DFT results

| formula | space group | method | result | measured |
|---|---|---|---|---|
| Rb₂LiMnCl₆ | #139 | r2SCAN+U+rVV10 | ρ 3.06 g cm⁻³; formation energy ΔEcp relative to the most competing phases 7 meV atom⁻¹ | - |
| PdClF | #31 | r2SCAN | ρ 5.16 g cm⁻³; formation energy ΔEcp relative to the most competing phases 69 meV atom⁻¹; cohesive energy (E_coh) 3.06 eV/atom | - |
| Na₃Cu₂(PO₄)₃ | #15 | r2SCAN | ρ 3.47 g cm⁻³; formation energy ΔEcp relative to the most competing phases 74 meV atom⁻¹; cohesive energy (E_coh) 4.68 eV/atom | - |
| antifluorite dimagnesium germanide | #225 | r2SCAN | ρ 3.12 g cm⁻³; formation energy ΔEcp relative to the most competing phases -101 meV atom⁻¹; cohesive energy (E_coh) 2.79 eV/atom | density = 3.09 g/cm³ (cubic) |
| TbAg₃Cd₃ | #42 | r2SCAN | ρ 9.51 g cm⁻³; formation energy ΔEcp relative to the most competing phases 4 meV atom⁻¹; total density of states (TDOS) at EF 0.44 per eV per atom | - |
| sodium tetrachloroferrate(III) | #36 | r2SCAN+U+rVV10 | ρ 2.59 g cm⁻³ | - |
| Si3As2P | P2/m | r2SCAN | ρ 2.65 g cm⁻³; cohesive energy (E_coh) 3.97 eV/atom | - |
| caesium lead triiodide | #70 | r2SCAN+rVV10 | ρ 4.75 g cm⁻³; formation energy ΔEcp relative to the most competing phases 93 meV atom⁻¹; cohesive energy (E_coh) 2.75 eV/atom | - |
| TiPd2Zn | P63/mmc | r2SCAN | ρ 8.61 g cm⁻³; cohesive energy (E_coh) 4.07 eV/atom; total density of states (TDOS) at EF 0.685 per eV per atom | - |
| LuPdTl | P-62m | PBE | ρ 12.32 g cm⁻³; formation energy ΔEcp relative to the most competing phases 37 meV atom⁻¹; cohesive energy (E_coh) 3.89 eV/atom; total density of states (TDOS) at EF 0.79 per eV per atom | - |
| sodium tetrahydridoborate | #137 | r2SCAN | ρ 1.17 g cm⁻³; formation energy ΔEcp relative to the most competing phases -84 meV atom⁻¹; cohesive energy (E_coh) 3.15 eV/atom | NaBH4 (cubic, Fm-3m): density = 1.074 g/cm³ (293 K) |
| V4C3H2 | R-3m | r2SCAN | ρ 5.56 g cm⁻³; formation energy ΔEcp relative to the most competing phases 42 meV atom⁻¹; cohesive energy (E_coh) 5.64 eV/atom; total density of states (TDOS) at EF 0.42 per eV per atom | - |
| K₂Ag₂V₂O₇ | #12 | r2SCAN+U | ρ 3.94 g cm⁻³; formation energy ΔEcp relative to the most competing phases 30 meV atom⁻¹ | - |
| Li₇Sn | #229 | PBE | ρ 1.86 g cm⁻³; cohesive energy (E_coh) 1.96 eV/atom; total density of states (TDOS) at EF 0.62 per eV per atom | - |
| Hg₂CdO₃ | #63 | r2SCAN+rVV10 | ρ 10.13 g cm⁻³; formation energy ΔEcp relative to the most competing phases 19 meV atom⁻¹; cohesive energy (E_coh) 2.62 eV/atom | - |
| Ba₂LaBiO₆ | #225 | r2SCAN | ρ 6.90 g cm⁻³; formation energy ΔEcp relative to the most competing phases 29 meV atom⁻¹; cohesive energy (E_coh) 5.30 eV/atom | - |